Computed values

When the H₃PO₄-aided breaking of the Si-Si bond by H2O under aqueous conditions in silicon modeled as the cluster SiH₂(SiH₃)-SiH₃ (explicit solvation by 3 extra waters, 1 molar etchant, direct channel, not via an adduct) is calculated with LC-ωPBE-D3(BJ)/SMD//B3LYP-D4 (remark: this method missed its lab check; the change with temperature is unreliable), the log10 of the Eyring rate per bond in s⁻¹ (80 °C, 1 mol/L of etchant) is -10.8 and the log10 of the Eyring rate per bond in s⁻¹ (160 °C, 1 mol/L of etchant) is -8.1.
We ran PBE0-D3(BJ)/SMD//B3LYP-D4 on the aqueous cleavage of the Si-Si bond of SiH2(OH)-SiH2PH2 (a cluster model of phosphorus-doped silicon) by F⁻ (3 additional explicit H₂O, etchant at 1 mol L⁻¹, associative reaction path) (remark: this method missed its lab check; the change with temperature is unreliable) and found that its log10 of the Eyring rate per bond in s⁻¹ (80 °C, 1 mol/L of etchant) is 3.2.
We ran ωB97M-V/C-PCM//B3LYP-D4 on aqueous Si–N bond cleavage by H₃PO₄ at a Si(OH)-NH corner site of the Si₄(NH)₆ cage model of silicon nitride (other corners H-terminated) (3 additional explicit H₂O, etchant at 1 mol L⁻¹, associative reaction path) (remark: this method missed its lab check; the change with temperature is unreliable; ωB97M-V's Si-N barriers are far below those from measured etch rates) and found that its log10 of the Eyring rate per bond in s⁻¹ (80 °C, 1 mol/L of etchant) is 10.8 and its log10 of the Eyring rate per bond in s⁻¹ (160 °C, 1 mol/L of etchant) is 9.3.
When the reaction of the HF₂⁻ anion with In(OH)F(H₂O)–NHIn(OH)₂(H₂O) (model compound for InN) that cleaves the In–N linkage in water (3 additional explicit H₂O, etchant at 1 mol L⁻¹, path starting with binding of the new group at the metal center) is calculated with PBE0-D3(BJ)/SMD//B3LYP-D4 (remark: this method missed its lab check; the change with temperature is unreliable; the metal has fewer neighbors than in many solids, so may react far more easily than its film; the metal may hold too few waters; ωB97M-V's barriers on metals are below measured ones; forms with a further bridge, which can be much lower, were left out), the log10 of the Eyring rate per bond in s⁻¹ (80 °C, 1 mol/L of etchant) is 2.4.
We ran ωB97M-V/C-PCM//B3LYP-D4 on Si–Si bond scission in Si(OH)₃-SiH₃ (Si cluster model) by aqueous F⁻ in the presence of NH₄⁺ (extra explicit H2O: 3, etchant: 1 mol/L, preassociated, mechanism: associative) (remark: this method missed its lab check; the change with temperature is unreliable) and found that its log10 of the Eyring rate per bond in s⁻¹ (80 °C, 1 mol/L of preassociated etchant) is 4.2.
When the aqueous cleavage of the In-Sb bond of In(OH)2(H2O)-SbH2 (a cluster model of InSb) by HCl (3 further explicit waters, etchant at 1 mol/L, its parts already together, a path on which the metal first binds the new group) is calculated with r2SCAN-D4/SMD//B3LYP-D4 (remark: this method missed its lab check; the change with temperature is unreliable; the metal has fewer neighbors than in many solids, so may react far more easily than its film; the metal may hold too few waters; ωB97M-V's barriers on metals are below measured ones), the log10 of the Eyring rate per bond in s⁻¹ (80 °C, 1 mol/L of preassociated etchant) is -5.9.
When Si–Si bond breaking by H₃PO₄ attack on Si(SiH₃)(OH)₂-SiH₃ in water (cluster model for Si) (explicit solvation by 3 extra waters, 1 molar etchant, direct channel, not via an adduct) is calculated with ωB97M-V/C-PCM//B3LYP-D4 (remark: this method missed its lab check; the change with temperature is unreliable), the log10 of the Eyring rate per bond in s⁻¹ (80 °C, 1 mol/L of etchant) is -3.1 and the log10 of the Eyring rate per bond in s⁻¹ (160 °C, 1 mol/L of etchant) is -2.1.
We ran PBE0-D3(BJ)/SMD//B3LYP-D4 on the aqueous oxidation of the Si-Sn bond of SiH3-SnH3 (a cluster model of SiGeSn) by H2O2 (3 further explicit waters, etchant at 1 mol/L, multistep oxidation) (remark: this method missed its lab check; the change with temperature is unreliable) and found that its log10 of the Eyring rate per bond in s⁻¹ (80 °C, 1 mol/L of etchant) is -4.6.
We ran r2SCAN-D4/SMD//B3LYP-D4 on the aqueous cleavage of the Si-O bond of Si(CH3)3-OSi(OH)3 (a cluster model of a silylated oxide or low-k film) by H2O2 (keeping its O-O bond) (3 further explicit waters, etchant at 1 mol/L, associative path) (remark: this method missed its lab check; the change with temperature is unreliable) and found that its log10 of the Eyring rate per bond in s⁻¹ (80 °C, 1 mol/L of etchant) is -7.3.
When the aqueous oxidation of the Ge-Si bond of Ge(SiH3)(OH)2-SiH3 (a cluster model of SiGe) by H2O2 (1 further explicit water, etchant at 1 mol/L, multistep oxidation) is calculated with ωB97M-V/C-PCM//B3LYP-D4 (remark: this method missed its lab check; the change with temperature is unreliable; ωB97M-V's barriers for Ge and SiGe are far above those from measured etch rates), the log10 of the Eyring rate per bond in s⁻¹ (80 °C, 1 mol/L of etchant) is -3.1.
We ran LC-ωPBE-D3(BJ)/SMD//B3LYP-D4 on the aqueous cleavage of the Ti-N bond of Ti(OOH)(OH)2-NHTi(OH)3 (a cluster model of titanium nitride in peroxide) by F⁻ (3 additional explicit H₂O, etchant at 1 mol L⁻¹, path starting with binding of the new group at the metal center) (remark: this method missed its lab check; the change with temperature is unreliable; the metal has fewer neighbors than in many solids, so may react far more easily than its film; the metal may hold too few waters; ωB97M-V's barriers on metals are below measured ones; forms with a further bridge, which can be much lower, were left out) and found that its log10 of the Eyring rate per bond in s⁻¹ (80 °C, 1 mol/L of etchant) is 5.3.
We ran PBE0-D3(BJ)/SMD//B3LYP-D4 on the reaction in water of the OH⁻ anion with the silicon nitride model compound Si(NH₂)F₂-N(SiH₃)₂ to break the Si–N bond (3 additional explicit H₂O, etchant at 1 mol L⁻¹, associative reaction path) (remark: this method missed its lab check; the change with temperature is unreliable; ωB97M-V's Si-N barriers are far below those from measured etch rates) and found that its log10 of the Eyring rate per bond in s⁻¹ (80 °C, 1 mol/L of etchant) is 3.8.